Calculated properties

[DFT (PBEsol)] Ag₃Mg in C2/m, #12, neutral Mg on the Ag site (site 3 of 3), calculated in a cell of 32 atoms: N(E) within ~0.4 eV of E_F = 0.268 states/eV per atom
[DFT (r2SCAN)] FeYC in P4₂/mmc, #131: N(E) within ~0.4 eV of E_F = 0.639 states/eV per atom, near-E_F spin polarization = -44.80 %, max. atomic spin moment m_s = 1.897 μ_B
[DFT (PBEsol)] Pt₂ScY in P4/mmm, #123: N(E) within ~0.4 eV of E_F = 0.592 states/eV per atom
[DFT (r2SCAN)] Al₃Ag₅ in P4̄m2, #115, neutral Ag vacancy (site 3 of 4), calculated in a cell of 32 atoms: N(E) within ~0.4 eV of E_F = 0.270 states/eV per atom
[DFT (r2SCAN)] Ni₅Ir in Amm2, #38: N(E) within ~0.4 eV of E_F = 1.283 states/eV per atom, near-E_F spin polarization = -63.95 %, max. atomic spin moment m_s = 0.895 μ_B
[DFT (r2SCAN)] V2Mn3CoSi2 in R3m, Ni substituting for Co, 1 in 4: N(E) within ~0.4 eV of E_F = 0.474 states/eV per atom
[DFT (r2SCAN)] PtMg₂Ca in Pnma, #62: N(E) within ~0.4 eV of E_F = 0.459 states/eV per atom
[vdW-DF-cx] Pt₉MnSc₂ in P4/mmm, #123: N(E) within ~0.4 eV of E_F = 0.703 states/eV per atom, near-E_F spin polarization = 16.38 %, max. atomic spin moment m_s = 3.796 μ_B
[DFT (LDA)] TaWMoP3 in R3, V substituting for Ta, 1 in 4: N(E) within ~0.4 eV of E_F = 0.462 states/eV per atom
[hybrid DFT (HSE06)] Bi3Te4, I substituting for Te (6-fold site) in a sheet, 25% I (remark: doubtful): N(E) within ~0.4 eV of E_F = 0.477 states/eV per atom
[DFT (r2SCAN)] Cu₃MgBa₂As₄ in P4̄m2, #115, neutral As on the Cu site (4-fold site), calculated in a cell of 30 atoms: N(E) within ~0.4 eV of E_F = 0.234 states/eV per atom
[optB88-vdW] Al₈NiZr₂ in P4/mmm, #123: N(E) within ~0.4 eV of E_F = 0.379 states/eV per atom
[GAM] In₃Pd₁₃ in Amm2, #38: N(E) within ~0.4 eV of E_F = 0.783 states/eV per atom
[r2SCAN+SOC] Ga₅ZnY in P4/mmm, #123, In replacing Ga (11-fold site), 1 out of 20: N(E) within ~0.4 eV of E_F = 0.325 states/eV per atom
[DFT (r2SCAN)] NiRhBa₂ in R3m, #160: N(E) within ~0.4 eV of E_F = 0.795 states/eV per atom, near-E_F spin polarization = -1.26 %, max. atomic spin moment m_s = 0.073 μ_B
[hybrid DFT (HSE06)] AgHfSc in Pnma, #62: N(E) within ~0.4 eV of E_F = 0.876 states/eV per atom
[hybrid DFT (HSE06)] hexagonal magnesium diboride, Y replacing Mg, 1 out of 8: N(E) within ~0.4 eV of E_F = 0.170 states/eV per atom
[DFT (PBEsol)] Rh₃W in P6₃/mmc, #194, Y replacing Rh, 1 out of 18: N(E) within ~0.4 eV of E_F = 0.764 states/eV per atom
[DFT (r2SCAN)] ZrTi2N3 in P-3m1, neutral Zr vacancy, 48-atom cell: N(E) within ~0.4 eV of E_F = 0.361 states/eV per atom
[GAM] AuFe₂Hf₅ in I4/mcm, #140, Zr replacing Hf (14-fold site), 1 out of 20: N(E) within ~0.4 eV of E_F = 0.941 states/eV per atom
[OFR2] Ru2Rh3Co5 in P3m1, Fe substituting for Co (site 5 of 5), 5% Fe: N(E) within ~0.4 eV of E_F = 1.148 states/eV per atom, near-E_F spin polarization = -14.88 %, net μ_spin per cell = 38.65 μ_B, max. atomic spin moment m_s = 2.763 μ_B
[DFT (PBEsol)] Sc₂GeSe in R3̄m, #166, neutral Ge vacancy, calculated in a cell of 28 atoms: N(E) within ~0.4 eV of E_F = 0.326 states/eV per atom
[r2SCAN+rVV10] Ni₁₄FeMn in P4/mmm, #123, neutral Mn on the Ni site (site 2 of 5), calculated in a cell of 32 atoms: N(E) within ~0.4 eV of E_F = 0.833 states/eV per atom, near-E_F spin polarization = -63.63 %, net μ_spin per cell = 35.65 μ_B, max. atomic spin moment m_s = 3.570 μ_B
[DFT (PBEsol)] Ba7Al13 in P-3m1, La substituting for Ba (site 2 of 4), 1 in 14: N(E) within ~0.4 eV of E_F = 0.491 states/eV per atom
[DFT (PBEsol)] Sr2IrGe in R3m, Ni substituting for Ir, 14.3% Ni: N(E) within ~0.4 eV of E_F = 0.815 states/eV per atom
[SG4] CoV₃Mo₂ in R3̄m, #166: N(E) within ~0.4 eV of E_F = 1.308 states/eV per atom
[SCAN+rVV10] Cu₁₃Pd₃ in Amm2, #38: N(E) within ~0.4 eV of E_F = 0.294 states/eV per atom
[mBEEF] D022 titanium trialuminide, Pb replacing Al (site 1 of 2), 1 out of 27: N(E) within ~0.4 eV of E_F = 0.421 states/eV per atom
[AM05] D03 triiron silicide, Mn replacing Fe (next to 4 Fe and 4 Si), 16.7% Mn substitution: N(E) within ~0.4 eV of E_F = 0.958 states/eV per atom, near-E_F spin polarization = 29.36 %, net μ_spin per cell = 7.083 μ_B, max. atomic spin moment m_s = 2.274 μ_B
[r2SCAN+D3(BJ)+SOC] L12 AgPt₃, Mo replacing Pt, 1 out of 24: N(E) within ~0.4 eV of E_F = 0.798 states/eV per atom
[hybrid DFT (HSE06)] Ba2YHfO6 in Fm-3m: N(E) within ~0.4 eV of E_F = 0.614 states/eV per atom
[rev-vdW-DF2] PtMgBa₂O₆ in Fm3̄m, #225, Zn replacing Mg, 1 out of 4: N(E) within ~0.4 eV of E_F = 0.638 states/eV per atom